Calculated properties

According to ωB97X-D3(BJ), gaseous Al(CF3) (name: (trifluoromethyl)aluminium) has a zero point energy (ZPE) of 0.345 eV, a lowest harmonic vibrational frequency of 110 cm^-1 and a highest normal-mode frequency (harmonic) of 1207 cm^-1.
According to transition-state theory on r2SCAN-D4//PBE0-D3(BJ), the gas-phase reaction HfCl3(O2CH) → HfHCl3 + CO2 (remark: not checked against measurements; the saddle lies below the separated products) has a log10 of the high-pressure-limit rate constant in s⁻¹ at 200 °C of -5.4, a log10 of the high-pressure-limit rate constant in s⁻¹ at 300 °C of -2.2 and a log10 of the high-pressure-limit rate constant in s⁻¹ at 400 °C of 0.1.